transition state in the aqueous cleavage of the Si-N bond of Si(CH2SiH3)(OH)2-NHSiH3 (a cluster model of SiCN) by water, 3 further explicit waters, in pure water, direct path with no adduct; at this point: Si-O forms, Si-N breaks and 3 H transfers; ωB97M-V/SMD//B3LYP-D4; Wiberg bond index (WBI) for the Si-N bond to the departing group: 0.19; central Si atomic charge (IAO): 1.74 e; IAO atomic charge on the departing N atom: -0.97 e; forming-bond Si–O Wiberg index: 0.41